First-principles data

gaseous VOF2, name: difluorooxovanadium
functional: binary-encounter-Bethe (BEB) theory on G0W0 levels//ωB97X-D3(BJ)
remark: not checked against measurements
total electron-impact ionization cross section at 12 eV: 0.0241 Å²
total electron-impact ionization cross section at 15 eV: 0.207 Å²
total electron-impact ionization cross section at 20 eV: 1.43 Å²
total electron-impact ionization cross section at 30 eV: 3.53 Å²
total electron-impact ionization cross section at 50 eV: 5.71 Å²
total electron-impact ionization cross section at 70 eV: 6.65 Å²

gaseous ZrCl(OH)3, name: chlorotrihydroxozirconium
functional: binary-encounter-Bethe (BEB) theory on G0W0 levels//ωB97X-D3(BJ)
remark: not checked against measurements
total electron-impact ionization cross section at 12 eV: 0.196 Å²
total electron-impact ionization cross section at 15 eV: 1.97 Å²
total electron-impact ionization cross section at 20 eV: 5.01 Å²
total electron-impact ionization cross section at 30 eV: 9.19 Å²
total electron-impact ionization cross section at 50 eV: 12.9 Å²
total electron-impact ionization cross section at 70 eV: 14.0 Å²

gaseous MoO2ClI, name: chloroiododioxomolybdenum
functional: binary-encounter-Bethe (BEB) theory on G0W0 levels//ωB97X-D3(BJ)
remark: not checked against measurements
total electron-impact ionization cross section at 12 eV: 0.423 Å²
total electron-impact ionization cross section at 15 eV: 2.27 Å²
total electron-impact ionization cross section at 20 eV: 5.90 Å²
total electron-impact ionization cross section at 30 eV: 10.6 Å²
total electron-impact ionization cross section at 50 eV: 14.4 Å²
total electron-impact ionization cross section at 70 eV: 15.2 Å²

gaseous AlCl3(C2H4), name: trichloro(ethylene)aluminium
functional: binary-encounter-Bethe (BEB) theory on G0W0 levels//ωB97X-D3(BJ)
remark: not checked against measurements
total electron-impact ionization cross section at 12 eV: 0.116 Å²
total electron-impact ionization cross section at 15 eV: 2.33 Å²
total electron-impact ionization cross section at 20 eV: 6.73 Å²
total electron-impact ionization cross section at 30 eV: 12.7 Å²
total electron-impact ionization cross section at 50 eV: 17.3 Å²
total electron-impact ionization cross section at 70 eV: 18.0 Å²